First-principles data

formula & system & theory & remark & result \\
\hline
underdense amorphous InGaZnO4 of density 4.75 g/cm³ & O atom (bonded to 2 In and 1 Zn at 1.93 to 2.27 Å), undefected host, quenched structure no. 1 & HSE06 on r²SCAN geometries & such values missed their lab check; a learned potential made the glass & oxygen-17 quadrupolar coupling C_Q -5.29 MHz \\
amorphous Ga2O3 & O atom (bonded to 3 Ga; 2.48 Å from the defect) at interstitial H (charge -1; as a hydroxyl; nearest metals Ga at 2.4 Å, Ga at 2.5 Å, Ga at 2.5 Å, Ga at 2.6 Å and Ga at 2.9 Å) & LAK on r²SCAN geometries & such values missed their lab check; a learned potential made the glass; metals trap two of the electrons, and in HSE06 such forms are almost never as stable as charge +1; the sign means little, as η is near 1 & oxygen-17 quadrupolar coupling C_Q -3.92 MHz \\
In-Ga-Zn oxide (amorphous, 1:3:2 metal atomic ratio) & O atom (bonded to 2 In and 2 Zn; 3.11 Å from the defect) at interstitial H (charge +1; as a hydroxyl; nearest metals Zn at 2.4 Å, Zn at 2.5 Å, In at 2.6 Å, Ga at 2.6 Å and In at 2.7 Å) & DFT-r2SCAN & such values missed their lab check; a learned potential made the glass & oxygen-17 quadrupolar coupling C_Q 1.80 MHz; quadrupolar asymmetry 0.78 \\
In-Ga-Zn oxide (amorphous, 3:1:1 metal atomic ratio) & O atom (of a hydroxyl; neighbours Zn at 2.11 Å (which has 4 O), In at 2.26 Å (6 O), In at 2.28 Å (5 O); H at 0.977 Å; 0.98 Å from the defect) at interstitial H (charge +1; as a hydroxyl; nearest metals In at 2.6 Å, In at 2.7 Å, Zn at 2.9 Å, In at 2.9 Å and In at 3.1 Å) & LAK on r²SCAN geometries & such values missed their lab check; a learned potential made the glass & oxygen-17 quadrupolar coupling C_Q -5.81 MHz; quadrupolar asymmetry 0.66 \\
In-Ga-Zn oxide (amorphous, 5:1:3 metal atomic ratio) & O atom (bonded to 4 In at 2.10 to 2.36 Å), undefected host, quenched structure no. 3 & r²SCAN with semicore states & such values missed their lab check; a learned potential made the glass & oxygen-17 quadrupolar coupling C_Q 2.78 MHz \\
a-InZnO (In:Zn = 1:1) & O atom (bonded to 1 In and 3 Zn at 1.95 to 2.36 Å), undefected host, quenched structure no. 1 & r²SCAN with semicore states & such values missed their lab check; a learned potential made the glass & oxygen-17 quadrupolar coupling C_Q -1.51 MHz \\
In-Ga-Zn oxide (amorphous, 5:1:6 metal atomic ratio) & O atom (bonded to 2 In and 1 Zn; 2.63 Å from the defect) at interstitial H (charge +1; as a hydroxyl; nearest metals In at 2.6 Å, In at 2.6 Å, In at 2.7 Å, In at 2.8 Å and Zn at 3.5 Å) & HSE06 on r²SCAN geometries & such values missed their lab check; a learned potential made the glass; includes a lasting rearrangement of the glass; the sign means little, as η is near 1 & oxygen-17 quadrupolar coupling C_Q -5.43 MHz \\
a-InGaO (In:Ga = 1:1) & O atom (bonded to 1 In and 2 Ga at 1.87 to 2.24 Å), undefected host, quenched structure no. 3 & HSE06 on r²SCAN geometries & such values missed their lab check; a learned potential made the glass & oxygen-17 quadrupolar coupling C_Q 5.82 MHz \\
amorphous In-Ga-Zn oxide (In:Ga:Zn = 3:1:2) & O atom (bonded to 2 In and 1 Ga; 3.12 Å from the defect) at an O vacancy (charge 0; the missing O was bonded to 3 In; nearest metals In at 1.8 Å, In at 1.8 Å, In at 2.1 Å, Ga at 3.6 Å and Zn at 3.7 Å) & HSE06 on r²SCAN geometries & such values missed their lab check; a learned potential made the glass & oxygen-17 quadrupolar coupling C_Q 5.02 MHz \\
In-Ga-Zn oxide (amorphous, 2:1:1 metal atomic ratio) & O atom (bonded to 3 In and 1 Zn at 1.96 to 2.26 Å), undefected host, quenched structure no. 2 & DFT-r2SCAN & such values missed their lab check; a learned potential made the glass & oxygen-17 quadrupolar coupling C_Q 2.23 MHz; quadrupolar asymmetry 0.61 \\
In-Ga-Zn oxide (amorphous, 10:1:1 metal atomic ratio) & O atom (bonded to 3 In and 1 Ga; 2.84 Å from the defect) at interstitial H (charge +1; as a hydroxyl; nearest metals In at 2.6 Å, In at 2.6 Å, Ga at 2.7 Å, In at 3.1 Å and Zn at 3.2 Å) & LAK on r²SCAN geometries & such values missed their lab check; a learned potential made the glass & oxygen-17 quadrupolar coupling C_Q -2.08 MHz \\
a-InZnO (In:Zn = 1:3) & O atom (bonded to 1 In and 4 Zn; 3.90 Å from the defect) at interstitial H (charge +1; as a hydroxyl; nearest metals Zn at 2.3 Å, Zn at 2.4 Å, Zn at 2.4 Å, Zn at 2.6 Å and Zn at 2.6 Å) & LAK on r²SCAN geometries & such values missed their lab check; a learned potential made the glass & oxygen-17 quadrupolar coupling C_Q -1.88 MHz \\
In-Ga-Zn oxide (amorphous, 4:1:1 metal atomic ratio) & O atom (bonded to 4 In; 3.92 Å from the defect) at an O vacancy holding one H (charge -1; as H on metal; the missing O was bonded to 4 In; nearest metals Ga at 1.7 Å, In at 1.7 Å, In at 1.8 Å, In at 3.2 Å and Zn at 3.6 Å) & HSE06 on r²SCAN geometries & such values missed their lab check; a learned potential made the glass; it may ionize in a larger cell; metals trap two of the electrons, and in HSE06 such forms are almost never as stable as charge +1 & oxygen-17 quadrupolar coupling C_Q -2.59 MHz \\
amorphous In-Ga-Zn oxide (In:Ga:Zn = 4:2:3) & O atom (bonded to 1 In, 1 Ga and 2 Zn; 3.10 Å from the defect) at interstitial H (charge -1; as a hydroxyl; nearest metals Zn at 2.4 Å, Zn at 2.6 Å, Ga at 2.7 Å, In at 2.8 Å and In at 2.8 Å) & HSE06 on r²SCAN geometries & such values missed their lab check; a learned potential made the glass; metals trap two of the electrons, and in HSE06 such forms are almost never as stable as charge +1 & oxygen-17 quadrupolar coupling C_Q 2.49 MHz \\
In-Ga-Zn oxide (amorphous, 2:3:1 metal atomic ratio) & O atom (bonded to 2 Ga and 2 Zn; 3.46 Å from the defect) at an O vacancy holding one H (charge -1; as H on metal; the missing O was bonded to 1 In, 2 Ga and 1 Zn; nearest metals Zn at 1.5 Å, Ga at 1.8 Å, Ga at 2.1 Å, Zn at 2.6 Å and In at 3.6 Å) & HSE06 on r²SCAN geometries & such values missed their lab check; a learned potential made the glass; metals trap two of the electrons, and in HSE06 such forms are almost never as stable as charge +1 & oxygen-17 quadrupolar coupling C_Q -3.34 MHz \\
amorphous In2O3 & O atom (neighbours In at 2.15 Å (which has 5 O), In at 2.17 Å (5 O), In at 2.25 Å (5 O), In at 2.37 Å (6 O); 3.68 Å from the defect) at an O vacancy holding one H (charge -1; as H on metal; the missing O was bonded to 3 In; nearest metals In at 2.1 Å, In at 2.4 Å, In at 2.5 Å, In at 3.2 Å and In at 3.6 Å) & DFT-r2SCAN & such values missed their lab check; a learned potential made the glass; it may ionize in a larger cell; metals trap two of the electrons, and in HSE06 such forms are almost never as stable as charge +1; includes a lasting rearrangement of the glass & oxygen-17 quadrupolar coupling C_Q 3.27 MHz; quadrupolar asymmetry 0.65 \\
amorphous In-Ga-Zn oxide (In:Ga:Zn = 1:1:4) & O atom (of a hydroxyl; neighbours Zn at 2.07 Å (which has 4 O), In at 2.22 Å (5 O); H at 0.998 Å; 1.0 Å from the defect) at interstitial H (charge +1; as a hydroxyl; nearest metals Zn at 2.5 Å, In at 2.6 Å, Ga at 2.7 Å, In at 2.8 Å and Zn at 2.9 Å) & HSE06 on r²SCAN geometries & such values missed their lab check; a learned potential made the glass & oxygen-17 quadrupolar coupling C_Q 3.93 MHz; quadrupolar asymmetry 0.65 \\
In-Ga-Zn oxide (amorphous, 2:2:1 metal atomic ratio) & O atom (bonded to 2 In and 1 Ga at 1.82 to 2.29 Å), undefected host, quenched structure no. 7 & DFT-r2SCAN & such values missed their lab check; a learned potential made the glass & oxygen-17 quadrupolar coupling C_Q -3.92 MHz; quadrupolar asymmetry 0.60 \\
a-InZnO (In:Zn = 2:1) & O atom (bonded to 3 In; 3.20 Å from the defect) at interstitial H (charge -1; as a hydroxyl; nearest metals Zn at 2.5 Å, Zn at 2.6 Å, In at 2.6 Å, In at 2.6 Å and In at 2.8 Å) & LAK on r²SCAN geometries & such values missed their lab check; a learned potential made the glass; it may ionize in a larger cell; metals trap two of the electrons, and in HSE06 such forms are almost never as stable as charge +1; includes a lasting rearrangement of the glass & oxygen-17 quadrupolar coupling C_Q 4.15 MHz \\
a-InGaO (In:Ga = 2:1) & O atom (bonded to 2 In and 1 Ga; 1.59 Å from the defect) at an O vacancy holding two H (charge +2; as one H on metal and a hydroxyl; the missing O was bonded to 4 In; nearest metals In at 2.1 Å, In at 2.2 Å, In at 2.3 Å, In at 2.6 Å and In at 3.6 Å) & LAK on r²SCAN geometries & such values missed their lab check; a learned potential made the glass & oxygen-17 quadrupolar coupling C_Q -2.77 MHz \\
a-InGaO (In:Ga = 1:5) & O atom (bonded to 3 Ga; 2.87 Å from the defect) at an O vacancy (charge 0; the missing O was bonded to 1 In and 3 Ga; nearest metals Ga at 1.3 Å, In at 2.2 Å, Ga at 2.4 Å, Ga at 3.0 Å and In at 3.5 Å) & DFT-r2SCAN & such values missed their lab check; a learned potential made the glass & oxygen-17 quadrupolar coupling C_Q 5.80 MHz; quadrupolar asymmetry 0.51 \\
In-Ga-Zn oxide (amorphous, 1:2:1 metal atomic ratio) & O atom (bonded to 1 Ga and 3 Zn; 3.64 Å from the defect) at an O vacancy holding two H (charge +2; as one H on metal and a hydroxyl; the missing O was bonded to 1 In, 2 Ga and 1 Zn; nearest metals Zn at 1.8 Å, In at 2.0 Å, Ga at 2.4 Å, Ga at 2.8 Å and Ga at 3.2 Å) & HSE06 on r²SCAN geometries & such values missed their lab check; a learned potential made the glass; includes a lasting rearrangement of the glass; the sign means little, as η is near 1 & oxygen-17 quadrupolar coupling C_Q -1.86 MHz \\